Computed values

CCSD(T)//PBE0-D3(BJ) gives the gas-phase reaction BH → B + H (remark: not checked against measurements) a bond dissociation enthalpy (BDE) at 298 K of 343.2 kJ/mol. PBEsol + Landauer transport predicts that the CsCl-type RuAl(110) / about 10 Å of melt-quenched TaN / CsCl-type RuAl(110) junction (lowest-energy structure of 3 small-cell samples, stack written from bottom to top, close-packed directions parallel) (remark: the same calculation in r2SCAN missed its lab check on sharp joins of pure metals; a learned potential made the glass) has an ASR (area-specific resistance) of 5.34 fΩ m², an electron reflection coefficient R (mean) of 87.9 % and a Landauer conductance per unit area of 0.1647 ×10¹⁵ S/m². RPBE//r2SCAN+rVV10 gives the etch step *TiF2 + HF(g) → *TiF2-F + H (on 1 O) (HF splitting its H-F bond) on fluorinated rutile TiO2(110) (5.2 terminal F/nm², 5.2 bridging F/nm²) (initial bond lengths of one Ti at the site: Ti–O 1.86, 1.90, 1.90, 2.02 Å and Ti–F 1.97, 1.97 Å, 1.15 nm² cell) (remark: not checked against measurements; sensitive to the slab's thickness; the surface is metastable, as it has a lower form) an initial-state adsorption energy E_ads (negative values indicate binding) of 0.05 eV and a ΔE_rxn (separated reactants → product) of 1.07 eV. harmonic transition-state theory on r2SCAN+rVV10//rev-vdW-DF2 gives the reaction Mo(PF3)6* → Mo(PF3)5* + PF3* on Si-terminated tetragonal MoSi2(112) precovered with 15.7 Si per nm² (surface cell area 1.65 nm²) (remark: the same calculation in rev-vdW-DF2 missed its lab check on clean surfaces' barriers; the surface itself rearranges; the layer rearranges into a lower form than its reference; the search may have missed a lower arrangement of the layer; the layer is metastable) a log10 of the forward rate constant in s⁻¹ at 200 °C of 1.8, a log10 of the forward rate constant in s⁻¹ at 300 °C of 3.8, a log10 of the forward rate constant in s⁻¹ at 400 °C of 5.2, a log10 of the reverse reaction rate per site in s⁻¹ at unit coverages and 300 °C of -1.8 and a log₁₀ of the surface reaction probability per collision from the gas phase at 300 °C of -5.0. r2SCAN+rVV10 predicts that Li/V co-doped zinc-blende AlN (4.17% Li and 4.17% V, as fractions of cation sites) (fully relaxed, single Al44Li2V2N48 SQS) has an effective CN of N of 3.9 and a d_mean(N), bond length of 1.887 Å. ωB97M-V/SMD//B3LYP-D4 with no outer waters and a literature proton hydration energy gives the aqueous half-reaction [NiCl2(H2O)4]⁺ + e⁻ ⇌ [NiCl2(H2O)4] (remark: this method missed its lab check; the method's mean absolute error on like measurements is 0.49 V; spin-contaminated) a standard reduction potential vs. SHE of 2.33 V. scalar-relativistic Hartree-Fock predicts that an isolated system of one neutral silicon atom and one neutral palladium atom (lowest electronic state found, relative to the separated-atom limit) (remark: not checked against measurements) has an interaction energy at a separation of 0.2 Å of 11502.9 eV, an interaction energy at a separation of 0.25 Å of 7056.4 eV, an interaction energy at a separation of 0.3 Å of 4654.6 eV, an interaction energy at a separation of 0.35 Å of 3248.1 eV, an interaction energy at a separation of 0.4 Å of 2301.8 eV and an interaction energy at a separation of 0.45 Å of 1646.0 eV. PBE0-D3(BJ)//ωB97X-D3(BJ) predicts that the gas-phase dissociative electron attachment e⁻ + CH2FI → CH2I + F⁻ (remark: not checked against measurements) has a thermodynamic threshold (T = 0 K) of 1.29 eV.